DFT results

Within r²SCAN with HSE06 band edges, the point defect F_O in monoclinic Sr₂P₆O₁₇ (P2₁, #4) (2a position (0.23, 0.98, 0.04), optimal growth conditions for forming this defect) is found to have a ΔH_f (E_F = E_VBM + E_g/2) of 1.01 eV.
Within r²SCAN+rVV10 with HSE06 band edges, a vanadium-on-zinc substitution in monoclinic CdZn₂Te₃ (Cc, #9) (4a position (0.0, 0.25, 0.5), optimal growth conditions for forming this defect) is found to have a ΔH_f (E_F = E_VBM + E_g/2) of 1.16 eV.
Within r²SCAN with HSE06 band edges, F on O's site in Lu2O3 (Ia-3) (in the growth that favours it most) (remark: further charges may be stable) is found to have a ΔH_f (E_F = E_VBM + E_g/2) of -1.36 eV.
Within r²SCAN+rVV10 with HSE06 band edges, the point defect v_La in alpha-lanthanum sulfide (growth environment most conducive to this defect, lattice site 4c (0.14, 0.25, 0.2)) (remark: further charges may be stable) is found to have a ΔH_f (E_F = E_VBM + E_g/2) of 3.12 eV.
Within r²SCAN+rVV10 with HSE06 band edges, the point defect Mg_In in orthorhombic ScInS₃ (Cmc2₁, #36) (under the most favorable growth conditions for the defect) is found to have a ΔH_f (E_F = E_VBM + E_g/2) of 0.41 eV.
Within r²SCAN with HSE06 band edges, the point defect Mg_Cu in monoclinic Bi₂CuSbO₆ (P2₁/c, #14) (under the most favorable growth conditions for the defect) is found to have a ΔH_f (E_F = E_VBM + E_g/2) of 0.72 eV.
Within r²SCAN with HSE06 band edges, the point defect v_Zn in orthorhombic ZnBe₂S₃ (Fdd2, #43) (under the most favorable growth conditions for the defect) (remark: further charges may be stable) is found to have a ΔH_f (E_F = E_VBM + E_g/2) of 0.86 eV.
Sn on In's site in InGa3N4 (P3m1) (in equilibrium with the phases into which the crystal would decompose) was studied in r²SCAN with HSE06 band edges, where its ΔH_f (E_F = E_VBM + E_g/2) equals -0.46 eV.
Within r²SCAN with HSE06 band edges, the point defect Hoᵢ in monoclinic PrHo₃S₆ (P2₁/m, #11) (under the most favorable growth conditions for the defect) (remark: further charges may be stable) is found to have a ΔH_f (E_F = E_VBM + E_g/2) of -0.09 eV.
Within r²SCAN+rVV10 with HSE06 band edges, the point defect Cl_S in monoclinic titanium trisulfide (P2₁/m, #11) (site 2e, (x, y, z) = (0.74, 0.25, 0.45), μ limit with the lowest defect E_form) (remark: further charges may be stable) is found to have a ΔH_f (E_F = E_VBM + E_g/2) of 0.56 eV.
Ru vacancy in RuSbS (P21/c) (in the growth that favours it most) was studied in r²SCAN with HSE06 band edges (remark: further charges may be stable), where its ΔH_f (E_F = E_VBM + E_g/2) equals 2.26 eV.
The point defect N_S in monoclinic niobium trisulfide (P2₁/c, #14) (site 4e, (x, y, z) = (0.13, 0.07, 0.92), μ limit with the lowest defect E_form) was studied in r²SCAN+rVV10 with HSE06 band edges, where its ΔH_f (E_F = E_VBM + E_g/2) equals 1.93 eV.
Within r²SCAN+rVV10 with HSE06 band edges, the point defect v_Cl in trigonal TbAl₃Cl₁₂ (P3₁12, #151) (growth environment most conducive to this defect, lattice site 6c (0.01, 0.18, 0.51)) is found to have a ΔH_f (E_F = E_VBM + E_g/2) of 0.96 eV.
Interstitial F in SrSb2F12 (P-1) (in the growth that favours it most) was studied in r²SCAN+rVV10 with HSE06 band edges, where its ΔH_f (E_F = E_VBM + E_g/2) equals 1.59 eV.
The point defect Hᵢ in orthorhombic BaLu₂O₄ (Pnma, #62) (under the most favorable growth conditions for the defect) was studied in r²SCAN with HSE06 band edges, where its ΔH_f (E_F = E_VBM + E_g/2) equals 0.81 eV.
Within r²SCAN with HSE06 band edges, F on Se's site in Cs3B6H12Se4Br (P63mc) (site 6c at 0.23 0.77 0.6, in equilibrium with the phases into which the crystal would decompose) is found to have a ΔH_f (E_F = E_VBM + E_g/2) of 2.16 eV.